DFT results

Q: What does DFT (r2SCAN) give for carbon substituting for silicon with added hydrogen close to the interface of SiO2 with the (0001) and (000-1) faces of 4H-SiC (interface 2 (SiO2 on the carbon face, (000-1), of 4H-SiC), 3.8 Å into the 4H-SiC) (remark: one site in one model; the passivant doesn't stay bonded at the defect; not checked against measurements)?
A: The E_bind of H (isolated-atom reference, positive = stable against loss of the atom), same charge 0 with and without the atom is 2.03 eV, the binding energy with respect to free atomic hydrogen (positive when bound) for E_F at the valence band edge of 4H-SiC is 3.07 eV and the E_bind(H) (isolated-atom reference, exothermic positive, E_F at midgap of 4H-SiC) is 2.03 eV.